DFT results

Crystal  Symmetry  Case  Method  Remark  Result
gas-phase reaction Hf(NMe2)3(OSiH3) → Hf(NMe2)3 + OSiH3  -  -  a collision-limit estimate on ωB97M(2)//PBE0-D3(BJ)  not checked against measurements  log10 of the upper limit to the high-pressure-limit rate constant (s⁻¹) at 200 °C -46.9; log10 of the upper limit to the high-pressure-limit rate constant (s⁻¹) at 300 °C -35.4; log10 of the upper limit to the high-pressure-limit rate constant (s⁻¹) at 400 °C -27.3
β-Si3N4(0001) with 6.0 NH2 and 6.0 NH per nm²  -  etch step (*N)2(*NH)Si(OCH3) + HF(g) + H2O(g) → (*N)2SiF(OCH3)···*NH2 + H2O(g) (HF adding across the Si-N back bond (to *NH), with H2O as the proton's relay), 1.50 nm² cell  transition-state theory on HSE06-D3(BJ)//r²SCAN+rVV10  r2SCAN+rVV10 missed its lab check on barriers; the products lie above the transition state  log10 of the rate constant in s⁻¹ for reaction from the adsorbed state at 25 °C -9.1; log10 of the rate constant in s⁻¹ for reaction from the adsorbed state at 250 °C -0.1; log10 of the rate constant in s⁻¹ for reaction from the adsorbed state at 600 °C 4.8
As(NMe2)3 adsorbed on α-cristobalite SiO2(101) with 4.9 single silanols per nm²  -  coverage 0.61 per nm², intact  rev-vdW-DF2//r²SCAN+rVV10  the same calculation in r2SCAN+rVV10 missed its lab check  binding energy to the surface (negative if bound) -0.91 eV
monoclinic ZnGaInO$_4$  P2/m  Zn on the In site, cations ordered, In site, first shell of 6 O with mean distance 2.19 Å, m$_{tot}$ = 1 μB at q = 0 and 0 μB at q = -1, metastable (not lowest-energy) state at q = -1  DFT (r2SCAN)  such barriers missed their lab check, and real ones can be far lower  classical thermal barrier for electron capture from the 1D configuration-coordinate model, starting charge state 0 0.50 eV